DFT results

HSE06 predicts that interstitial O near the interface of Al2SiO5 on GaN(0001) (1.3 Å into the amorphous Al2SiO5 from interface 2, the N face, (000-1), of GaN against Al2SiO5, bonded to 2 Al + 1 Si at charge +2, bonded to 3 Al at charge -2) (remark: one site in one model; a metastable level; the defect moves or rebonds away from this site; its depth differs with its charge; this method missed its lab check) has a transition level above valence band of GaN (0/-1) of 2.75 eV, a transition level below conduction band of GaN (0/-1) of 0.46 eV, a transition level above valence band of amorphous Al2SiO5 (0/-1) of 3.68 eV and a transition level below conduction band of amorphous Al2SiO5 (0/-1) of 2.04 eV.